Computed values

Task: estimate the DFT-r2SCAN result for Ir3CuAl6 (P3m1) (+2% biaxial strain in the (0001) plane).
Answer: electronic density of states near the Fermi level (within about 0.2 eV) 0.414 states/eV per atom and average of the two in-plane principal stresses (tension taken as positive) 5.752 GPa

Task: estimate the LAK result for vanadium(II) oxide (P-62m).
Answer: electronic density of states near the Fermi level (within about 0.2 eV) 0.645 states/eV per atom, degree of spin polarisation around EF 80.39 % and largest local magnetic moment (spin contribution) 1.232 μB

Q: What does DFT-r2SCAN give for Au5Zn4Al (P4/mmm)?
A: The electronic density of states near the Fermi level (within about 0.2 eV) is 0.220 states/eV per atom.

Q: What does DFT-r2SCAN give for Au2GaPb2 (Cmc21)?
A: The electronic density of states near the Fermi level (within about 0.2 eV) is 0.279 states/eV per atom.

Task: estimate the DFT (LDA) result for rhenium ditelluride (P63/mmc).
Answer: electronic density of states near the Fermi level (within about 0.2 eV) 0.805 states/eV per atom

Q: What does DFT-PBEsol give for NbW2 (Fd-3m)?
A: The electronic density of states near the Fermi level (within about 0.2 eV) is 1.150 states/eV per atom, the modulus of rigidity (Hill average) is 78.75 GPa, the VRH Young's modulus is 214.6 GPa, the single-crystal elastic constant C11 is 340.5 GPa, the single-crystal elastic constant C12 is 220.7 GPa and the single-crystal elastic constant C44 is 94.57 GPa.

Q: What does GFN1-xTB (tight binding) give for Zr3S3Se2Te (P3m1) (+0.8% biaxial strain in the (0001) plane)?
A: The electronic density of states near the Fermi level (within about 0.2 eV) is 0.550 states/eV per atom.

Q: What does DFT-r2SCAN give for HfZr3Sb2P2 (P3m1) (-1.5% biaxial strain in the (10-10) plane)?
A: The electronic density of states near the Fermi level (within about 0.2 eV) is 0.237 states/eV per atom, the E(ε) − E(0) is 6.489 meV atom⁻¹ and the average of the two in-plane principal stresses (tension taken as positive) is -3.354 GPa.

Q: What does vdW-DF2 give for ordered FeSn0.5Si0.5 (P4/mmm)?
A: The electronic density of states near the Fermi level (within about 0.2 eV) is 0.475 states/eV per atom and the Fermi velocity averaged over the Fermi surface is 2.879 10⁵ m/s.

Task: estimate the DFT-HSE06 result for Ga4NP2As (P3m1) (at 7.5 GPa).
Answer: electronic density of states near the Fermi level (within about 0.2 eV) 0.029 states/eV per atom

Task: estimate the DFT-r2SCAN result for Fe5Pt4Ni (Pmmm).
Answer: electronic density of states near the Fermi level (within about 0.2 eV) 0.593 states/eV per atom, degree of spin polarisation around EF -56.60 % and largest local magnetic moment (spin contribution) 3.302 μB

Task: estimate the DFT-HSE06 result for TiAu4 (I4/m) (+1% biaxial strain in the (001) plane) (remark: doubtful: the average over energy may be far from the value at the Fermi level itself, and can even change the other way).
Answer: electronic density of states near the Fermi level (within about 0.2 eV) 0.292 states/eV per atom